DFT results

compound  case  method  remark  ΔG° at 25 °C [kJ/mol]
the aqueous conversion of [Zn(CHO2)(H2O)5]⁺ (octahedral, singlet, ligand bound by 1 carboxyl O) to [Zn(CHO2)(H2O)3]⁺ (trigonal bipyramidal, singlet, ligand bound by 2 carboxyl O)  balanced by liquid water; ligand, in any protonation state: formate  LC-ωPBE-D3(BJ)/SMD//B3LYP-D4 with no outer waters  not checked against measurements  2.6
aqueous conversion of [NbO(C4H4O6)(OH)2]⁻ (distorted octahedral, singlet, ligand bound by 1 alcohol OH and 2 carboxyl O, protonated at alcohol O and coordinated alcohol O) to [NbO(C4H3O6)(OH)(H2O)]⁻ (octahedral, singlet, ligand bound by 1 alcohol O and 2 carboxyl O, protonated at alcohol O)  balanced by liquid water; ligand, in any protonation state: L-tartrate  LC-ωPBE-D3(BJ)/SMD//B3LYP-D4 with no outer waters  not checked against measurements  9.7
aqueous conversion of [Ce(OH)3(H2O)3] (distorted octahedral, doublet) to [Ce(OH)3(H2O)2] (trigonal bipyramidal, doublet)  H₂O(l) used to balance the equation  ωB97M-V/SMD//B3LYP-D4 with no outer waters  not checked against measurements  1.1
aqueous conversion of [Fe(C3H2O4)(H2O)4] (octahedral, quintet, ligand bound by 2 carboxyl O) to [Fe(C3H2O4)(H2O)3] (trigonal bipyramidal, quintet, ligand bound by 2 carboxyl O)  balanced by liquid water; ligand, in any protonation state: malonate  LC-ωPBE-D3(BJ)/SMD//B3LYP-D4 with no outer waters  not checked against measurements  2.6
the aqueous conversion of [TeF(OH)3(H2O)] (distorted square pyramidal, singlet) to [TeF(OH)3(H2O)2] (octahedral, singlet)  balanced by liquid water  LC-ωPBE-D3(BJ)/SMD//B3LYP-D4 with no outer waters  not checked against measurements  17.3
aqueous conversion of [Zr(C2O4)(H2O)6]²⁺ (dodecahedral, singlet, ligand bound by 2 carboxyl O) to [Zr(C2HO4)(OH)(H2O)4]²⁺ (pentagonal bipyramidal, singlet, ligand bound by 2 carboxyl O, protonated at carboxyl O)  balanced by liquid water; ligand, in any protonation state: oxalate  LC-ωPBE-D3(BJ)/SMD//B3LYP-D4 with no outer waters  not checked against measurements  21.2
aqueous conversion of [Ce(C5H7O2)(H2O)7]²⁺ (tricapped trigonal prismatic, doublet, ligand bound by 2 carbonyl O) to [Ce(C5H7O2)(H2O)8]²⁺ (bicapped square antiprismatic, doublet, ligand bound by 2 carbonyl O)  balanced by liquid water; ligand, in any protonation state: acetylacetonate  LC-ωPBE-D3(BJ)/SMD//B3LYP-D4 with no outer waters  not checked against measurements  36.0
the aqueous conversion of [Cu(NO3)(H2O)5]⁺ (octahedral, doublet, ligand bound by 1 O) to [Cu(NO3)(H2O)4]⁺ (square pyramidal, doublet, ligand bound by 1 O)  balanced by liquid water; ligand, in any protonation state: nitrate  LC-ωPBE-D3(BJ)/SMD//B3LYP-D4 with no outer waters  not checked against measurements  -2.4
aqueous conversion of C4H5O4⁻ (singlet, protonated at carboxyl O) to C4H5O4⁻ (singlet, closed by a hydrogen bond from an acidic OH to another of its oxygens, protonated at carboxyl O)  ligand, in any protonation state: succinate  r²SCAN-D4/SMD//B3LYP-D4 with no outer waters  not checked against measurements  -23.4
aqueous conversion of [SnF3(OH)(H2O)2] (octahedral, singlet) to [SnF3(OH)(H2O)3] (pentagonal bipyramidal, singlet)  H₂O(l) used to balance the equation  LC-ωPBE-D3(BJ)/SMD//B3LYP-D4 with no outer waters  not checked against measurements  37.1
aqueous conversion of [B(O2)(OH)3]²⁻ (tetrahedral, singlet, ligand bound by 1 O) to [BO(O2)(OH)]²⁻ (trigonal planar, singlet, ligand bound by 1 O)  balanced by liquid water; ligand, in any protonation state: peroxide  PBE0-D3(BJ)/SMD//B3LYP-D4 with no outer waters  not checked against measurements  -4.8
the aqueous conversion of [Ru(C2HO4)(H2O)5]²⁺ (octahedral, doublet, ligand bound by 1 carboxyl O, protonated at carboxyl O) to [Ru(C2HO4)(H2O)4]²⁺ (octahedral, doublet, ligand bound by 2 carboxyl O, protonated at carboxyl O)  balanced by liquid water; ligand, in any protonation state: oxalate  PBE0-D3(BJ)/SMD//B3LYP-D4 with no outer waters  not checked against measurements  0.3